1. Y3IrAl3SnGe (P3): DFT-PBEsol density of states within about 0.4 eV of the Fermi level 0.291 states/eV per atom
2. Ti₆PtAu (Pm3̄), Cu substitutional on Au, 1-in-4 replacement: optB88-vdW density of states within about 0.4 eV of the Fermi level 1.221 states/eV per atom